First-principles data

formula  symmetry  system  functional  remark  surface energy [J/m²]
Sc$_4$C$_3$  I$\bar{4}$3d  (3 2 1) surface plane  r2SCAN  may be polar  2.01
pyrite-type ruthenium dioxide  -  (2 1 1) surface plane  r2SCAN  -  1.74